First-principles data

We ran PBEsol on the (11-20) surface of BaTlSiH (P3m1) (t_film = 11.3 Å) and found that its γ_surf is 0.72 J m-2. When substitutional Ge on the Al site (GeAl) (site 1 of 5) in ordered AlP0.2As0.8 (Cm) (substituted fraction x = 1/15) is calculated with HSE06, the calculated maximum gap around the Fermi energy is 1.457 eV and the calculated HOMO-LUMO gap is 0.000 eV. We ran PBEsol on TaWMo2 (Fm-3m) and found that its density of states within about 0.2 eV of the Fermi energy is 0.462 states/eV per atom and its mean Fermi velocity ⟨v_F⟩ is 7.222 10⁵ m/s. We ran PBE on the (11-20) surface of ordered CsBr0.5Cl0.5 (R-3m) (t_film = 7.5 Å) (remark: doubtful: it includes the strain energy of another functional's geometry) and found that its γ_surf is 0.17 J m-2.